First-principles data

Q: What does r²SCAN give for the 14 O atoms (those within 4 Å of the defect) at an O vacancy holding one H (charge -1; as H on metal; the missing O was bonded to 4 In; nearest metals In at 1.9 Å, In at 2.2 Å, In at 2.3 Å, In at 2.7 Å and Zn at 2.9 Å) in amorphous In-Zn oxide (In:Zn = 1:2) (remark: not checked against measurements; a learned potential made the glass; it may ionize in a larger cell; metals trap two of the electrons, and in HSE06 such forms are almost never as stable as charge +1; without the cell's charged background, about 0.2 eV higher per unit of positive charge)?
A: The average initial-state O 1s BE shift vs. the same atoms in the defect-free cell is -0.11 eV.

Q: What does r²SCAN give for the 12 O atoms (those within 4 Å of the defect) at an O vacancy holding one H (charge +1; as H on metal; the missing O was bonded to 1 In, 1 Ga and 2 Zn; nearest metals In at 2.0 Å, Zn at 2.3 Å, Zn at 2.4 Å, Ga at 2.7 Å and Zn at 3.5 Å) in amorphous In-Ga-Zn-O (In:Ga:Zn = 1:1:2) (remark: not checked against measurements; a learned potential made the glass; includes a lasting rearrangement of the glass; without the cell's charged background, about 0.2 eV higher per unit of positive charge)?
A: The average initial-state O 1s BE shift vs. the same atoms in the defect-free cell is -0.03 eV.

Task: estimate the r²SCAN result for the 14 O atoms (those within 4 Å of the defect) at an O vacancy (charge 0; the missing O was bonded to 1 In, 1 Ga and 1 Zn; nearest metals In at 1.8 Å, Zn at 1.9 Å, Ga at 2.3 Å, In at 2.9 Å and In at 3.5 Å) in amorphous InGaZnO4 (remark: not checked against measurements; a learned potential made the glass).
Answer: average initial-state O 1s BE shift vs. the same atoms in the defect-free cell 0.06 eV

Q: What does r²SCAN give for the 14 non-hydroxyl O atoms (those within 4 Å of the defect) at interstitial H (charge +1; as a hydroxyl; nearest metals Zn at 2.5 Å, In at 2.6 Å, Ga at 2.7 Å, In at 2.8 Å and Zn at 2.9 Å) in amorphous In-Ga-Zn oxide (In:Ga:Zn = 1:1:4) (remark: not checked against measurements; a learned potential made the glass; without the cell's charged background, about 0.2 eV higher per unit of positive charge)?
A: The average initial-state O 1s BE shift vs. the same atoms in the defect-free cell is -0.04 eV.

Task: estimate the r²SCAN result for the 15 non-hydroxyl O atoms (those within 4 Å of the defect) at interstitial H (charge +1; as a hydroxyl; nearest metals Ga at 2.4 Å, Ga at 2.5 Å, Ga at 2.7 Å, Ga at 3.1 Å and Ga at 3.3 Å) in amorphous Ga2O3 (remark: not checked against measurements; a learned potential made the glass; includes a lasting rearrangement of the glass; without the cell's charged background, about 0.2 eV higher per unit of positive charge).
Answer: average initial-state O 1s BE shift vs. the same atoms in the defect-free cell -0.04 eV

Q: What does r²SCAN give for the 18 non-hydroxyl O atoms (those within 4 Å of the defect) at an O vacancy holding two H (charge +2; as one H on metal and a hydroxyl; the missing O was bonded to 3 In; nearest metals In at 1.8 Å, In at 2.5 Å, In at 2.7 Å, Zn at 3.3 Å and In at 3.5 Å) in amorphous In-Ga-Zn-O (In:Ga:Zn = 3:1:1) (remark: not checked against measurements; a learned potential made the glass; without the cell's charged background, about 0.2 eV higher per unit of positive charge)?
A: The average initial-state O 1s BE shift vs. the same atoms in the defect-free cell is -0.04 eV.

Q: What does r²SCAN give for the 11 O atoms (those within 4 Å of the defect) at an O vacancy holding one H (charge +1; as H on metal; the missing O was bonded to 2 In, 1 Ga and 1 Zn; nearest metals Zn at 2.0 Å, In at 2.1 Å, Ga at 2.3 Å, In at 2.5 Å and Zn at 3.2 Å) in amorphous In-Ga-Zn-O (In:Ga:Zn = 3:1:2) (remark: not checked against measurements; a learned potential made the glass; without the cell's charged background, about 0.2 eV higher per unit of positive charge)?
A: The average initial-state O 1s BE shift vs. the same atoms in the defect-free cell is 0.23 eV.

Q: What does r²SCAN give for the 12 O atoms (those within 4 Å of the defect) at an O vacancy holding one H (charge +1; as H on metal; the missing O was bonded to 1 In, 1 Ga and 2 Zn; nearest metals Ga at 1.7 Å, Zn at 2.1 Å, In at 2.5 Å, Zn at 2.8 Å and Zn at 3.5 Å) in amorphous In-Ga-Zn-O (In:Ga:Zn = 4:2:3) (remark: not checked against measurements; a learned potential made the glass; without the cell's charged background, about 0.2 eV higher per unit of positive charge)?
A: The average initial-state O 1s BE shift vs. the same atoms in the defect-free cell is 0.11 eV.

Q: What does r²SCAN give for the 12 O atoms (those within 4 Å of the defect) at interstitial H (charge -1; as H on metal; nearest metals In at 1.9 Å, In at 2.0 Å, In at 3.2 Å, In at 3.4 Å and In at 3.5 Å) in amorphous oxide of In and Ga in the atomic ratio 3:1 (remark: not checked against measurements; a learned potential made the glass; usually not the lowest form at this charge; without the cell's charged background, about 0.2 eV higher per unit of positive charge)?
A: The average initial-state O 1s BE shift vs. the same atoms in the defect-free cell is -0.23 eV.

Q: What does r²SCAN give for the 12 non-hydroxyl O atoms (those within 4 Å of the defect) at interstitial H (charge -1; as a hydroxyl; nearest metals Ga at 2.5 Å, Ga at 2.5 Å, Ga at 2.5 Å, In at 2.5 Å and Ga at 3.1 Å) in amorphous In-Ga oxide (In:Ga = 1:1) (remark: not checked against measurements; a learned potential made the glass; metals trap two of the electrons, and in HSE06 such forms are almost never as stable as charge +1; includes a lasting rearrangement of the glass; without the cell's charged background, about 0.2 eV higher per unit of positive charge)?
A: The average initial-state O 1s BE shift vs. the same atoms in the defect-free cell is -0.08 eV.

Q: What does r²SCAN give for the 17 O atoms (those within 4 Å of the defect) at an O vacancy holding one H (charge -1; as H on metal; the missing O was bonded to 1 In, 1 Ga and 1 Zn; nearest metals In at 1.7 Å, In at 2.0 Å, In at 2.3 Å, Zn at 2.3 Å and Zn at 3.7 Å) in amorphous In-Ga-Zn-O (In:Ga:Zn = 5:1:6) (remark: not checked against measurements; a learned potential made the glass; the structure isn't a minimum in HSE06; metals trap two of the electrons, and in HSE06 such forms are almost never as stable as charge +1; without the cell's charged background, about 0.2 eV higher per unit of positive charge)?
A: The average initial-state O 1s BE shift vs. the same atoms in the defect-free cell is -0.04 eV.

Task: estimate the r²SCAN result for the 11 non-hydroxyl O atoms (those within 4 Å of the defect) at interstitial H (charge -1; as a hydroxyl; nearest metals Ga at 2.4 Å, Ga at 2.4 Å, In at 2.5 Å, In at 2.6 Å and Ga at 3.0 Å) in amorphous oxide of In and Ga in the atomic ratio 1:5 (remark: not checked against measurements; a learned potential made the glass; metals trap two of the electrons, and in HSE06 such forms are almost never as stable as charge +1; without the cell's charged background, about 0.2 eV higher per unit of positive charge).
Answer: average initial-state O 1s BE shift vs. the same atoms in the defect-free cell -0.18 eV

Q: What does r²SCAN give for the 12 O atoms (those within 4 Å of the defect) at an O vacancy (charge +2; the missing O was bonded to 1 In, 1 Ga and 2 Zn; nearest metals Zn at 2.1 Å, Zn at 2.2 Å, In at 2.4 Å, Ga at 2.5 Å and In at 3.0 Å) in amorphous In-Ga-Zn oxide (In:Ga:Zn = 2:1:3) (remark: not checked against measurements; a learned potential made the glass; without the cell's charged background, about 0.2 eV higher per unit of positive charge)?
A: The average initial-state O 1s BE shift vs. the same atoms in the defect-free cell is 0.29 eV.

Q: What does r²SCAN give for the 11 non-hydroxyl O atoms (those within 4 Å of the defect) at interstitial H (charge -1; as a hydroxyl; nearest metals In at 2.6 Å, In at 2.7 Å, In at 2.7 Å, Zn at 2.9 Å and Zn at 3.1 Å) in amorphous oxide of In and Zn in the atomic ratio 1:1 (remark: not checked against measurements; a learned potential made the glass; metals trap two of the electrons, and in HSE06 such forms are almost never as stable as charge +1; includes a lasting rearrangement of the glass; without the cell's charged background, about 0.2 eV higher per unit of positive charge)?
A: The average initial-state O 1s BE shift vs. the same atoms in the defect-free cell is 0.07 eV.

Q: What does r²SCAN give for the 11 O atoms (those within 4 Å of the defect) at an O vacancy (charge 0; the missing O was bonded to 2 Ga and 1 Zn; nearest metals Zn at 1.6 Å, Ga at 1.6 Å, Ga at 2.7 Å, Zn at 3.7 Å and Ga at 3.7 Å) in amorphous oxide of Ga and Zn in the atomic ratio 1:1 (remark: not checked against measurements; a learned potential made the glass)?
A: The average initial-state O 1s BE shift vs. the same atoms in the defect-free cell is -0.05 eV.

Task: estimate the r²SCAN result for the 13 O atoms (those within 4 Å of the defect) at interstitial H (charge -1; as H on metal; nearest metals In at 1.8 Å, In at 1.9 Å, Ga at 2.8 Å, In at 3.4 Å and Ga at 3.5 Å) in amorphous In-Ga-Zn-O (In:Ga:Zn = 2:1:1) (remark: not checked against measurements; a learned potential made the glass; usually not the lowest form at this charge; without the cell's charged background, about 0.2 eV higher per unit of positive charge).
Answer: average initial-state O 1s BE shift vs. the same atoms in the defect-free cell -0.10 eV